Simulation summary

YLuO3 (P-3m1), 2/2 SL by MACE-MPA-0 (machine-learned potential) => atomic volume 13.3 A^3/atom
Ir2Au3 (Immm) by MACE-MPA-0 (machine-learned potential) => atomic volume 16.4 A^3/atom
Ni2GeSi (Pmc21) by WC => atomic volume 12.6 A^3/atom
CsRbO2 (Pmmn), 3/3 SL by MACE-MPA-0+D3(BJ) (machine-learned potential) => atomic volume 24.8 A^3/atom